Mo(N(CH3)2)4* → Mo(CH3NCH2)(N(CH3)2)3* + H* on C-precovered Mo(110) (9.1 C/nm²), surface cell area 1.75 nm²
functional: harmonic transition-state theory on r2SCAN+rVV10//rev-vdW-DF2
remark: the same calculation in rev-vdW-DF2 missed its lab check on clean surfaces' barriers; the surface itself rearranges; the layer rearranges into a lower form than its reference; it may split as it lands; the layer has a lower arrangement that the search missed; counts from the reactant's rearranged layer; may include a further rebuilding of the surface
decadic logarithm of the forward rate coefficient in s⁻¹ at 200 °C: 4.7
decadic logarithm of the forward rate coefficient in s⁻¹ at 300 °C: 6.1
decadic logarithm of the forward rate coefficient in s⁻¹ at 400 °C: 7.1

RhCl(PF3)2* → Rh(PF3)2* + Cl* on Rh(111) precovered with 10.2 Si/nm², surface cell area 1.57 nm²
functional: harmonic transition-state theory on RPBE//rev-vdW-DF2
remark: an adsorbed state may be short-lived; it may split as it lands; no saddle, as the path falls straight to the products; may be too fast, as any rise to the separated fragments isn't counted
decadic logarithm of the forward rate coefficient in s⁻¹ at 200 °C: 11.1
decadic logarithm of the forward rate coefficient in s⁻¹ at 300 °C: 11.3
decadic logarithm of the forward rate coefficient in s⁻¹ at 400 °C: 11.4

cyclo[C(C(C)(CH2))CCC(CH3)(O)CHCH](ads) + O(ads) → cyclo[C(C(C)(CH))CCC(CH3)(O)CHCH](ads) + OH(ads) on Ru(10-11)
functional: harmonic transition-state theory on rev-vdW-DF2
remark: this method missed its lab check on barriers
log10 of the forward rate constant in site⁻¹ s⁻¹ at 200 °C and unit coverages: -4.6
log10 of the forward rate constant in site⁻¹ s⁻¹ at 300 °C and unit coverages: -1.5
log10 of the forward rate constant in site⁻¹ s⁻¹ at 400 °C and unit coverages: 0.7
log10 of the site-normalized backward rate constant in s⁻¹ at unit coverages, 300 °C: 4.0

the reaction Ir(CH2CHCHCH2)(Cp)* + O* → Ir(CH2CHCHCH2)* + cyclo[CH(O)CHCHCHCH]* on Ir(111)
functional: harmonic transition-state theory on RPBE//rev-vdW-DF2
remark: the path may rise further; only an estimate, as no saddle converged
log10 of the forward rate constant in site⁻¹ s⁻¹ at 200 °C and unit coverages: -1.7
log10 of the forward rate constant in site⁻¹ s⁻¹ at 300 °C and unit coverages: 0.8
log10 of the forward rate constant in site⁻¹ s⁻¹ at 400 °C and unit coverages: 2.6
log10 of the site-normalized backward rate constant in s⁻¹ at unit coverages, 300 °C: -14.4

the reaction NH* → H* + N* on Al/Rh-terminated RhAl(110)
functional: harmonic transition-state theory on rev-vdW-DF2
remark: this method missed its lab check on barriers
decadic logarithm of the forward rate coefficient in s⁻¹ at 200 °C: -3.8
decadic logarithm of the forward rate coefficient in s⁻¹ at 300 °C: -0.8
decadic logarithm of the forward rate coefficient in s⁻¹ at 400 °C: 1.3
log10 of the site-normalized backward rate constant in s⁻¹ at unit coverages, 300 °C: 3.6

CH3CH2C* → CH3CHC* + H* on the Mo/Si-terminated (110) surface of tetragonal MoSi2
functional: harmonic transition-state theory on r2SCAN+rVV10//rev-vdW-DF2
remark: the same calculation in rev-vdW-DF2 missed its lab check on barriers
decadic logarithm of the forward rate coefficient in s⁻¹ at 200 °C: 7.2
decadic logarithm of the forward rate coefficient in s⁻¹ at 300 °C: 8.1
decadic logarithm of the forward rate coefficient in s⁻¹ at 400 °C: 8.8
log10 of the site-normalized backward rate constant in s⁻¹ at unit coverages, 300 °C: 10.6

reaction Ru(cyclo[CCHCHCHCH])* → Ru* + cyclo[CCHCHCHCH]* on Ru/Si-terminated CsCl-type RuSi(110)
functional: harmonic transition-state theory on optB88-vdW//rev-vdW-DF2
remark: the same calculation in rev-vdW-DF2 missed its lab check on barriers; no saddle, and the path may rise further
decadic logarithm of the forward rate coefficient in s⁻¹ at 200 °C: -3.2
decadic logarithm of the forward rate coefficient in s⁻¹ at 300 °C: -0.3
decadic logarithm of the forward rate coefficient in s⁻¹ at 400 °C: 1.8
log10 of the site-normalized backward rate constant in s⁻¹ at unit coverages, 300 °C: 9.0

elementary step *Al(acac)I2 → *AlI2 + *acac on NiAl(110) (Al/Ni-terminated), acac: acetylacetonate
functional: harmonic transition-state theory on r2SCAN+rVV10//rev-vdW-DF2
remark: the same calculation in rev-vdW-DF2 missed its lab check on barriers; the path may rise further; only an estimate, as no saddle converged; further bonds break past the saddle
decadic logarithm of the forward rate coefficient in s⁻¹ at 200 °C: 6.6
decadic logarithm of the forward rate coefficient in s⁻¹ at 300 °C: 7.7
decadic logarithm of the forward rate coefficient in s⁻¹ at 400 °C: 8.5
log10 of the site-normalized backward rate constant in s⁻¹ at unit coverages, 300 °C: 8.4
base-10 logarithm of the reactive sticking coefficient at 300 °C: -1.2